Computed values

AlN5Sc4 [I4/m] | DFT (r2SCAN) | ΔH_f: -2.0 eV per atom
FO3SeY [P-1] | SevenNet-l3i5+D3(BJ) (machine-learned potential) (remark: without LO-TO splitting) | top zone-centre optical mode: 827 1/cm